Calculated properties

In4YSc3N8 (P3m1) by MACE-MPA-0 (machine-learned potential) => volume 16 Å3/atom